Calculated properties

When Br⁻ production by DEA to gas-phase NCl₂Br with NCl₂ as the neutral fragment is calculated with B2GP-PLYP-D3(BJ)//ωB97X-D3(BJ) (remark: not checked against measurements), the thermochemical threshold Eth(0 K) is -2.24 eV.
When the reaction WO₂Cl(g) + e⁻ → WOCl⁺(g) + O⁻(g) + e⁻ is calculated with CCSD(T)//ωB97X-D3(BJ) (remark: not checked against measurements; some of this molecule's thresholds have a large triples correction), the thermochemical threshold Eth(0 K) is 14.25 eV.
When a Ga atom (bonded to Cl) of gaseous gallium monochloride (GaCl) (isolated molecule) is calculated with r²SCAN ΔSCF on r²SCAN+rVV10 geometries (remark: its lab check passed, but lacked some of these elements; its calibration, in a metal, may not carry over), the binding energy Eb of the gallium 2p3/2 level with respect to the vacuum level on a scale anchored to one measured peak is 1125.40 eV.
When the etch step *OH + *OH → *O + H2O(g) (H2O forming from OH and a neighbouring OH; once the site has reacted with 2 HBr) on amorphous HfO₂ with an unpassivated surface (1.19 nm^2 surface supercell) is calculated with RPBE//r²SCAN+rVV10 (remark: not checked against measurements; one patch of a glass that a learned potential made), the product desorption energy is 0.70 eV.
We ran rev-vdW-DF2 on r²SCAN+rVV10 geometries on the reaction Si-O + CH3OH → Si-OCH3 + H-O of one molecule with one Si-O bond in a-SiO₂ (single site chosen for a low-energy product: bond length 1.62 Å, Si under attack with 4 O neighbors, departing O with 2 Si neighbors and a bond angle of 143°) (remark: barely checked against measurements; a learned potential made the glass; probably about 0.2 eV too low, to judge by coupled cluster on molecules) and found that its saddle-point energy (isolated molecule + pristine glass taken as zero) is 0.63 eV and its energy barrier relative to the most stable pre-reaction complex at the bond is 0.96 eV.
We ran r²SCAN on an In atom (bonded to 6 O; to 4 O without the defect; 2.77 Å from the defect) at interstitial H (charge -1; as a hydroxyl; nearest metals Zn at 2.4 Å, Zn at 2.5 Å, In at 2.8 Å, In at 2.9 Å and In at 2.9 Å) in amorphous In-Ga-Zn oxide (In:Ga:Zn = 2:2:1) (remark: such values missed their lab check, which had only other elements; a learned potential made the glass; metals trap two of the electrons, and in HSE06 such forms are almost never as stable as charge +1; includes a lasting rearrangement of the glass) and found that its C_Q (e²qQ/h) of ¹¹⁵In is -340 MHz and its ηQ is 0.70.
We ran HSE06 on one Cl atom replacing one O atom in amorphous In-Zn oxide (In:Zn atomic ratio 1:2) (O position with first-shell Zn at 1.96, 2.03 Å and In at 2.06, 2.46 Å in the undefected host, EF at the CB minimum, (1/2)Cl₂ and (1/2)O₂ as energy references) (remark: a learned potential made the glass; not checked against measurements; one site in one model; the ion has left its site, so it's more like an interstitial near a neutral vacancy) and found that its charged-state formation energy (q = -1) is 2.02 eV.
When the gas-phase electron-impact dissociative ionization e + TiF(NH₂) → Ti(NH₂)⁺ + F + 2e is calculated with ωB97M-V//ωB97X-D3(BJ) (remark: not checked against measurements), the thermochemical threshold Eth(0 K) is 12.63 eV.